Computed values

[RPA@r²SCAN] BP [P63/mmc, #194]: ΔE relative to the ZB phase = 1356 meV/atom